{"compound": "Zr4O", "space_group": "R-3", "system": "(0001) surface", "method": "r2SCAN", "surface energy [J/m^2]": 1.8}
{"compound": "Zr2PbC", "space_group": "P63/mmc", "system": "(10-10) surface", "method": "r2SCAN", "surface energy [J/m^2]": 1.5}